Computed values

Within r2SCAN, NbNi₄ in I4/m, No. 87 is found to have an elastic shear modulus of 78 GPa and a Young modulus of 210 GPa.
Within r2SCAN+rVV10, strontium azide (Sr(N₃)₂) in P2₁/m, No. 11 is found to have an elastic shear modulus of 15 GPa and a Young modulus of 41 GPa.